Calculated properties

At the HSE03 level, B2 CoAl ((111) plane strained biaxially by +3%, remaining dimensions unchanged) (remark: without LO-TO splitting) shows a highest zone-center phonon of 333 cm-1. At the SevenNet-0 (machine-learned potential) level, Ti3Mo3Ge2Si in P-62m (remark: without LO-TO splitting) shows a highest zone-center phonon of 398 cm-1.